We ran HSE06 hybrid DFT on triclinic TlRu11O44(IO3) [P1, triclinic] and found that its calculated band gap is 1.22 eV. When monoclinic Li47TcO23N [Pm, monoclinic] is calculated with r2SCAN meta-GGA, the calculated band gap is 1.14 eV. We ran r2SCAN+rVV10 on CdCN2 [R-3m] and found that its calculated band gap is 2.75 eV. When triclinic Cu12SnSi5O18 [P1, triclinic] is calculated with B3LYP, the calculated band gap is 2.38 eV. When AlMo3Si2ON8H3 [Cm] is calculated with r2SCAN+D4, the calculated band gap is 1.37 eV. When trigonal InGeO3 [P-31m, trigonal] is calculated with HSE06 hybrid DFT, the calculated band gap is 2.72 eV. When monoclinic Li2FeAlO4 [Pc, monoclinic] is calculated with r2SCAN+U, the calculated band gap is 3.63 eV. When tetragonal AgCuAl2Te4 [I-4, tetragonal] is calculated with r2SCAN+rVV10, the calculated band gap is 1.59 eV. We ran r2SCAN+rVV10 on hexagonal WSi2N4 [P6_3/mmc, hexagonal] and found that its calculated band gap is 2.48 eV. When rhombohedral SrTh3CN3 [R3m, rhombohedral] is calculated with HSE06 hybrid DFT, the calculated band gap is 0.00 eV. When monoclinic Ga8O11F2 [C2/m, monoclinic] is calculated with HSE06 hybrid DFT, the calculated band gap is 4.36 eV. When orthorhombic Rb2TiO3 [Cmcm, orthorhombic] is calculated with DD-r2SCANH with spin-orbit coupling, the calculated band gap is 7.05 eV. We ran HSE06 hybrid DFT on rhombohedral SrCaZr2O6 [R-3, rhombohedral] and found that its calculated band gap is 6.48 eV. We ran r2SCAN meta-GGA on monoclinic W4BeB4 [C2/m, monoclinic] and found that its calculated band gap is 0.00 eV. When cubic CmZrO4 [Fd-3m, cubic] is calculated with HSE06 hybrid DFT, the calculated band gap is 1.22 eV. We ran HSE06 hybrid DFT on rhombohedral ZnIn2TiO6 [R3, rhombohedral] and found that its calculated band gap is 4.21 eV.